According to DFT-LDA, the (100) surface of ordered Ge0.5Si0.5C (Ama2) (13.2-Å-thick slab) has a near-Fermi-level density of states (DOS, window half-width ≈ 0.2 eV) of 0.245 states/eV per atom.

At the HSE06 hybrid DFT level, the (010) surface of MgCdS2 (Pna21) (12.2 Å film) shows an E_vac − E_VBM of 7.0 eV.

At the DFT-LDA level, the (100) surface of CaIr2ScTa (I-4m2) (4.3-Å-thick slab) shows a near-Fermi-level density of states (DOS, window half-width ≈ 0.2 eV) of 1.125 states/eV per atom.

According to HSE06+D3, a freestanding sheet of InSiTe3 (C2/m) (thickness of 2 layers) has a cleavage energy of 0.2 J/m2.

At the HSE06 hybrid DFT level, the (100) surface of SrCuGaSi2 (I-4m2) (6.4 Å film) (remark: doubtful) shows an E_vac − E_F of 3.9 eV.

At the HSE06 hybrid DFT level, Ta at the Hg position (TaHg) in stannite Cu2HgSiTe4 (1 out of 5) (remark: doubtful) shows a computed largest spacing between adjacent energy levels near the Fermi level of 0.272 eV and a computed electronic gap between occupied and empty levels of 0.272 eV.

At the HSE06 hybrid DFT level, Mg2YAu2 (I4/mmm) shows a near-Fermi-level density of states (DOS, window half-width ≈ 0.2 eV) of 0.445 states/eV per atom.

At the r²SCAN+D3(BJ)-ATM level, a neutral Sb-site vacancy (VSb) (site 1 of 3) in ordered AlP0.4Sb0.6 (R3m) (70-atom host supercell) (remark: doubtful: the moment doesn't fit the electron count, so bands are partly filled on this k-mesh) shows a cell spin magnetic moment of 0.681 μ_B and a largest atomic spin magnetic moment of 0.067 μ_B.

According to PET-MAD-S 1.6 (machine-learned potential), Zr at the Ti position (ZrTi) (site 3 of 4) in CN7Nb3Ti5 (Cm) (1 out of 10) has a substitution energy E_sub of 0.2 eV.

At the optB88-vdW level, the (100) surface of CaIn2Pd4 (P42/mnm) (3.9-Å-thick slab) shows an E_vac − E_F of 4.3 eV.

According to DFT (PBEsol), Hf4Rh3Zn (I4/mmm) has a K_0 of 154 GPa.

According to AM05, ScSe3Zr (P-6c2) (remark: doubtful: it includes the strain energy of another functional's geometry) has a formation energy of -1.5 eV atom⁻¹.

According to HSE06 hybrid DFT, Ba3Mg2 (P4/mmm) (remark: doubtful: it includes the strain energy of another functional's geometry) has a formation energy of -0.1 eV atom⁻¹.

According to r2SCAN meta-GGA, SbTeY2 (P4/mmm) has a near-Fermi-level density of states (DOS, window half-width ≈ 0.2 eV) of 0.366 states/eV per atom and a mean Fermi velocity ⟨v_F⟩ of 7.351 10⁵ m/s.

At the DD-PBE0 level, Ga2I6Sn (R3) shows a computed largest spacing between adjacent energy levels near the Fermi level of 3.090 eV and a computed electronic gap between occupied and empty levels of 3.090 eV.

According to DFT (PBEsol), the (10-10) surface of In2Mg6Zn (P-62m) (21.0-Å-thick slab) has a surface energy σ of 0.7 J/m2.